Simulation summary

With r2SCAN + harmonic transition-state theory, we obtain for an O vacancy near the interface of SiO2 on a Si0.5Ge0.5(001) layer strained to the Si lattice (5.7 Å into the amorphous SiO2 from interface 1, total charge 0, reaction: Si-Si + H2 → Si-H + H-Si) (remark: one path at one site in one model; only H's modes are counted; no tunnelling; not checked against measurements) a factor by which the reverse reaction is faster with hydrogen than with deuterium at 125 °C of 2.6 and a factor by which the reverse reaction is faster with hydrogen than with deuterium at 400 °C of 1.9.